DFT results

| crystal | system | functional | remark | adsorption energy (negative if bound) [eV] |
|---|---|---|---|---|
| AlMe3 adsorbed on amorphous SiO2 with 4.1 Si-CH3 per nm² | coverage 0.69 per nm², intact | RPBE-D3//r²SCAN+rVV10 | not checked against measurements; one small patch, and a learned potential made the glass; counts from the monomer, though the vapour can be largely dimers; at best metastable, as a reacted form is lower in r2SCAN+rVV10 | -0.68 |